* Sr2CaGa2As4 (C2/m): r²SCAN a-axis length 15.67 Å, b 4.114 Å, lattice parameter c 7.478 Å, D_calc 4.764 g/cm^3, ⟨d_NN⟩ 2.675 Å, β angle of the conventional unit cell 108.9 degrees
* Zr6CrSb2 (P-62m), -1.5% uniaxial strain along [1-100], other dimensions held: HSE06 computed E_g 0.0 eV